Calculated properties

IrAl(110)/WC-type TaN(0001) CSL heterointerface (Ta-terminated TaN) with interstitial H, one solute atom per 1.14 nm², matched at 9:16 surface cells, rotated by 5.9°, TaN strained by -0.4% and -4.2%; DFT (PBEsol) (remark: the same calculation in r2SCAN missed its lab check; an idealized interface, with no sites tried inside the TaN; the conductor would break within itself first); Rice-Wang strengthening energy per solute atom (positive = strengthening, negative = embrittling), solute remaining on the IrAl surface -0.74 eV
an O vacancy in amorphous Ga-Zn oxide (Ga:Zn = 1:5), 150-atom sample no. 6, Fermi level at the conduction band minimum, against ½O2; HSE06 (relaxed in HSE06) (remark: a learned potential made the glass; not checked against measurements; corrected for the glass's own relaxation); formation energy of the energetically most favourable site, charge +2 2.62 eV
the reaction CH3* → CH2* + H* on Al-terminated RuAl(100) precovered with 7.4 CH3 per nm², 1.07 nm² cell; optB88-vdW//rev-vdW-DF2 (remark: not checked against measurements; the layer rearranges into a higher form than its reference, and a lower one may exist); reaction energy relative to isolated adsorbed species, without coadsorbate interactions 0.53 eV
an isolated pair of neutral Ar and Ru atoms, lowest electronic state found, relative to the separate atoms; scalar-relativistic ωB97M-V (remark: not checked against measurements); pair potential V(r) at r = 2 Å 1.755 eV; pair potential V(r) at r = 2.2 Å 0.891 eV; pair potential V(r) at r = 2.4 Å 0.549 eV; pair potential V(r) at r = 2.6 Å 0.259 eV; pair potential V(r) at r = 2.8 Å 0.122 eV; pair potential V(r) at r = 3 Å 0.055 eV
rutile tin dioxide, Mg dopant on a Sn site (Mg_Sn), charge -1, spin 1/2, about Cs symmetry, nucleus: Sn with 6 O at 2.01 to 2.14 Å, 2.14 Å from the atom with the most spin; r²SCAN on HSE06 geometries; Voronoi atomic spin population ρ -0.007 electrons
hexagonal gallium nitride, As dopant on a N site (As_N), charge +1, spin 1/2, about C1 symmetry, nucleus: Ga with 3 N at 1.90 to 1.91 Å and 1 As at 2.36 Å, 2.36 Å from the atom with the most spin; r²SCAN on HSE06 geometries (remark: the isotropic part lacks core polarization; in a test radical the isotropic part was over 25% off the all-electron value); Fermi contact term for ⁶⁹Ga -90.1 MHz; Ga-69 dipolar hyperfine constant A_dip (A∥ = A_iso + 2A_dip) 27.7 MHz
gas-phase dissociative electron attachment e⁻ + HiPr-fmd → (CH3)2CHNHCHNC(CH3)2 + H⁻, parent molecule: N,N'-diisopropylformamidine; ωB97M-V//ωB97X-D3(BJ) (remark: not checked against measurements); thermochemical threshold at 0 K 2.83 eV
low quartz (silica), Ir at an interstitial site (Irᵢ), charge +1, spin 1, about C2 symmetry, nucleus: Ir with 2 O at 2.08 Å, part of the defect and with the most spin; HSE06 hybrid DFT (remark: transition-metal guests' couplings missed their lab check; much of the isotropic part may be the PAW potential's error; the PAW potential made test molecules' isotropic parts too large; the orbital term is left out, and may be large; the isotropic part lacks core polarization; in a test radical the isotropic part was over 25% off the all-electron value); principal ¹⁹³Ir hyperfine coupling constant (smallest in magnitude) 427 MHz; principal ¹⁹³Ir hyperfine coupling constant (second largest in magnitude) 428 MHz; largest-magnitude principal value of the ¹⁹³Ir hyperfine tensor 438 MHz
amorphous In-Ga mixed oxide with a molar In-to-Ga ratio of 3:1, O atom (neighbours Ga at 1.88 Å (which has 4 O), In at 2.06 Å (6 O), In at 2.10 Å (5 O)), defect-free, quenched sample 4; r2SCAN meta-GGA (remark: not checked against measurements; a learned potential made the glass); initial-state O 1s binding energy relative to the average for oxygen in the defect-free film 0.34 eV
o-HfO₂ (Pca2₁, polar), (011) film at +3% biaxial strain, uniform polarization reversal with oxygen crossing the cation planes, through Pbcm; HSE06 on r²SCAN+rVV10 geometries; calculated band gap Eg (at the transition state) 5.93 eV
thermal ALD of RhSi on Si-terminated MnP-type RhSi(011) (axes b < a < c) from Rh(acac)3, then SiH4, then H2, doses: 10 Pa for 2 s then 100 Pa for 10 s then 100 Pa for 10 s, with 5 s purges, acac: acetylacetonate; a mean-field microkinetic model on optB88-vdW//rev-vdW-DF2 (worse than guessing on published processes) (remark: this model missed its lab check; growth from the precursor alone may be false; the model has no sink for the precursor's carbon, so any that stays limits growth; self-limited growth, with solid SiO2 favoured); net Rh growth per cycle at 300 °C 1.1 atoms/nm²; net Si growth per cycle at 300 °C 1.5 atoms/nm²
Mo(NMe2)4 adsorbed on bare θ-TaN(0001), ending in Ta, coverage 1.12 per nm², intact; rev-vdW-DF2 (remark: the same calculation in r2SCAN+rVV10 missed its lab check; partly dissociated, with a bond stretched by over 18%; the surface is metastable, as it has a lower form; at best metastable, as a reacted form is lower in r2SCAN+rVV10); adsorption energy, defined as E(adsorbate/surface) − E(surface) − E(free adsorbate) -4.21 eV
the gas-phase reaction Os(PF3)3 → Os(PF3)2 + PF3; PBE0-D3(BJ) (remark: a ground state's spin is unsure); r(Os-P), leaving ligand, reactant geometry 2.192 Å; total Wiberg-Mayer bond order to the leaving ligand 0.92; compliance-based force constant of the bond that breaks 255 N/m; sum of Bader atomic charges over the leaving ligand in the reactant -0.05 e; bond snapping energy (electronic, unrelaxed fragments) 239 kJ mol⁻¹
180° domain wall on the (010) plane of Pca2_1 Hf₀.₁₂₅Zr₀.₈₇₅O₂, with the tetragonal pattern kept and the polar layers in register, one random arrangement of 216 sites; r²SCAN+rVV10; mean Zr bond length inside a domain 2.160 Å; mean Hf bond length inside a domain 2.147 Å; mean Zr bond length at the domain wall 2.178 Å; mean Hf bond length at the domain wall 2.164 Å
In-Ga-Zn oxide (amorphous, 3:1:2 metal atomic ratio), O atom (bonded to 4 In at 2.12 to 2.26 Å), defect-free, quenched sample 7; HSE06 on r²SCAN geometries (remark: such values missed their lab check; a learned potential made the glass); C_Q(¹⁷O) -1.61 MHz
Zn(C₂H₅)₂F* → Zn(C₂H₅)F* + C₂H₅* on W(110); RPBE//rev-vdW-DF2 (remark: this method puts whole depositions too far uphill; an adsorbate has partly split); reaction energy relative to isolated adsorbed species, without coadsorbate interactions -0.95 eV